VO2F (Cc) | r2SCAN, of the electrons alone, at long wavelengths | refractive index 2.126 | birefringence 0.380
rubidium aluminate (Fd3̄m, no. 227) | r2SCAN, of the electrons alone, at long wavelengths | refractive index 1.631 | birefringence 0.000
KNbWO6 (P2) | r2SCAN, of the electrons alone, at long wavelengths | refractive index 2.240 | birefringence 0.209
KWO₂N (P4mm, no. 99) | r2SCAN, of the electrons alone, at long wavelengths | refractive index 2.090 | birefringence 0.284
Ba₂Sr₂Ti₃GeO₁₂ (Pn3̄m, no. 224) | r2SCAN, of the electrons alone | refractive index 2.310 | birefringence 0.008
Li2BaW2O8 (P-3) | r2SCAN, of the electrons alone, at long wavelengths | refractive index 1.629 | birefringence 0.009
magnesium indium selenide (P2₁/m, no. 11) | r2SCAN, of the electrons alone, at long wavelengths | refractive index 2.484 | birefringence 0.189
BaSrZr2O6 (Pmc21) | r2SCAN, of the electrons alone, at long wavelengths | refractive index 2.091 | birefringence 0.012
Li₂BeZnAs₂ (P4̄m2, no. 115) | r2SCAN, of the electrons alone, at long wavelengths | refractive index 2.993 | birefringence 0.369
ordered Na₀.₅Li₀.₅NO₃ (R3̄, no. 148) | r2SCAN, of the electrons alone, at long wavelengths | refractive index 1.542 | birefringence 0.244
SrLu₂O(BO₃)₂ (Pnma, no. 62) | r2SCAN, of the electrons alone, at long wavelengths | refractive index 1.743 | birefringence 0.022
KTaW₂O₉ (Cm, no. 8) | r2SCAN, of the electrons alone, at long wavelengths | refractive index 2.266 | birefringence 0.181
ordered CuPSe₀.₅S₀.₅ (Cc, no. 9) | r2SCAN, of the electrons alone | refractive index 3.548 | birefringence 0.129
lutetium oxide chloride (P4/nmm, no. 129) | r2SCAN, of the electrons alone, at long wavelengths | refractive index 1.945 | birefringence 0.133
BaPb₂F₆ (P3̄m1, no. 164) | r2SCAN, of the electrons alone, at long wavelengths | refractive index 1.687 | birefringence 0.014
silver(I) tricyanomethanide (R3̄c, no. 167) | r2SCAN, of the electrons alone, at long wavelengths | refractive index 1.914 | birefringence 0.391